Q: What does r²SCAN give for the La$_{2}$Pt$_{4}$Si$_{3}$Zn (102) surface (P$\bar{4}$m2, tetragonal)?
A: The γ$_{surf}$ is 1.29 J/m².

Task: estimate the HSE06 result for K2SnSe3 (P-1).
Answer: calculated bandgap 2.61 eV

Task: estimate the HSE06 result for CuGa3As2Te2 (P-4m2).
Answer: magnetic moment per atom 0.00 μB per atom

Q: What does r²SCAN, from the optical spectrum give for Fe$_{5}$Si (P$\bar{3}$m1, trigonal)?
A: The ω$_{p}$,intra is 5.26 eV.